First-principles data

formula  symmetry  system  functional  remark  initial-state Y 3d core-level binding energy shift relative to the pristine crystal for an atom 4.5 Å from the defect center (higher value of 2 inequivalent site types at that distance) [eV]  initial-state Y 3d core-level shift ΔE_B with respect to the perfect crystal for the atom at 5.8 Å from the defect centre [eV]
cubic Y2O3  #206  Ge-F pair (Ge_Y–F_O), net charge -2, at the Y lattice position having 6 O atoms 2.25 to 2.33 Å away  r2SCAN meta-GGA  such values missed their lab check, which had only other elements  -0.65  -0.62